PET-OMAD-S+D3(BJ) (machine-learned potential) predicts that Ag₃AuAl₄S₂Te₆ (P1, no. 1) (remark: doubtful: the cell and its end members may not have kept one structure) has an Ag₂Al₂STe₃–Au₂Al₂STe₃ mixing energy (P1 endmembers as reference) of 5.449 meV/atom.